formula & space group & case & method & density of states within about 0.4 eV of the Fermi level [states/eV per atom] \\
\hline
strontium gold phosphide SrAuP & P-6m2, hexagonal & Ca substitutional on Sr (site 1 of 2), on 1 of 12 sublattice sites & HSE & 0.124 \\
intermetallic Pd4Pt5 & I4/mmm, tetragonal & - & HISS & 0.965 \\